{"formula": "gas-phase reaction e + AlFCl2 → AlCl2 + F⁺ + 2e", "xc": "PBE0-D3(BJ)//ωB97X-D3(BJ)", "remark": "not checked against measurements", "thermodynamic threshold (T = 0 K) [eV]": 23.75}
{"formula": "fragmentation of gaseous WCl5(NH2) into WCl5 and NH2⁻ upon electron capture", "xc": "PBE0-D3(BJ)//ωB97X-D3(BJ)", "remark": "not checked against measurements", "thermodynamic threshold (T = 0 K) [eV]": 1.71}
{"formula": "gas-phase dissociative ionization e⁻ + Mo(PMe3)2 → Mo(PMe3) + PMe3⁺ + 2 e⁻", "xc": "r2SCAN-D4//ωB97X-D3(BJ)", "remark": "not checked against measurements; a ground state's spin is unsure", "thermodynamic threshold (T = 0 K) [eV]": 8.23}
{"formula": "the gas-phase dissociative electron attachment e⁻ + CdCl2 → CdCl⁻ + Cl", "xc": "PBE0-D3(BJ)//ωB97X-D3(BJ)", "remark": "not checked against measurements", "thermodynamic threshold (T = 0 K) [eV]": 1.60}